DFT results

formula & space group & system & method & remark & result \\
\hline
Ir$_3$PtAl$_4$ & P4/mmm & - & SCAN & - & average DOS within approximately ±0.4 eV of the Fermi level 0.183 states/eV per atom \\
La$_2$Pd$_3$RuGe$_4$ & P$\bar{4}$m2 & neutral La monovacancy (VLa), 30-atom cell & optB88-vdW & - & average DOS within approximately ±0.4 eV of the Fermi level 0.494 states/eV per atom \\
1T-HfTe$_2$ & - & Ge substituting for Te (GeTe), 1 in 18 & MS0 & doubtful & average DOS within approximately ±0.4 eV of the Fermi level 0.286 states/eV per atom \\
Zr$_5$Sn$_3$ & P6$_3$/mcm & - & DFT-PBEsol & - & average DOS within approximately ±0.4 eV of the Fermi level 0.643 states/eV per atom \\
Y$_6$P$_5$As & C2/m & neutral interstitial Ar (Ar$_\text{i}$), 36-atom cell & DFT (r2SCAN) & - & average DOS within approximately ±0.4 eV of the Fermi level 0.078 states/eV per atom \\
La$_2$PuB$_6$C$_3$ & R$\bar{3}$m & - & hybrid DFT (HSE06) & not the ground state & average DOS within approximately ±0.4 eV of the Fermi level 0.191 states/eV per atom; spin polarisation near the Fermi level -1.42 %; largest local spin magnetic moment μ$_{spin}$ 4.663 μB \\
monoclinic Pt$_3$Si & - & Au substituting for Pt (AuPt) (site 1 of 3), 1 in 24 & DFT (r2SCAN) & - & average DOS within approximately ±0.4 eV of the Fermi level 0.295 states/eV per atom \\
Sc2C & P-3m1 & Lu substituting for Sc, 1 in 18 & DFT (LDA) & - & average DOS within approximately ±0.4 eV of the Fermi level 0.862 states/eV per atom \\
Zr$_4$NiP & P4/mcc & - & hybrid DFT (HSE06) & - & average DOS within approximately ±0.4 eV of the Fermi level 0.640 states/eV per atom \\
NbIrCo$_4$ & F$\bar{4}$3m & neutral Co monovacancy (VCo), 24-atom cell & DFT-PBEsol & - & average DOS within approximately ±0.4 eV of the Fermi level 1.273 states/eV per atom; spin polarisation near the Fermi level -47.09 %; net spin magnetic moment per cell 20.99 μB; largest local spin magnetic moment μ$_{spin}$ 1.461 μB \\
fluorite-type AuIn$_2$ & - & Hg substituting for Au (HgAu), 1 in 8 & DFT (r2SCAN) & - & average DOS within approximately ±0.4 eV of the Fermi level 0.314 states/eV per atom \\
SrAl & Cmcm & neutral Al monovacancy (VAl) (10-fold site), 32-atom cell & rMS-RPBEl & - & average DOS within approximately ±0.4 eV of the Fermi level 0.687 states/eV per atom \\
Rb2Mo3As3 & P-6m2 & neutral Rb vacancy (site 1 of 2), 32-atom cell & DFT-PBEsol & - & average DOS within approximately ±0.4 eV of the Fermi level 0.605 states/eV per atom \\
Ta8CaPd7 & Amm2 & far pair & DFT (r2SCAN) & doubtful: the average over energy may be far from the value at the Fermi level itself, and can even change the other way & average DOS within approximately ±0.4 eV of the Fermi level 0.755 states/eV per atom \\
SrTiVO$_5$ & C2/c & - & DFT-PBEsol & - & average DOS within approximately ±0.4 eV of the Fermi level 0.402 states/eV per atom; spin polarisation near the Fermi level 56.81 %; largest local spin magnetic moment μ$_{spin}$ 0.509 μB \\
MgY$_4$Ga$_3$ & P4/mmm & - & OFR2 & - & average DOS within approximately ±0.4 eV of the Fermi level 0.557 states/eV per atom \\